DFT results

LiSrP in P-6m2 by r2SCAN+rVV10 => density 3.12 g cm⁻³, energy above the convex hull of competing phases 90 meV per atom, cohesive energy of the solid 3.44 eV per atom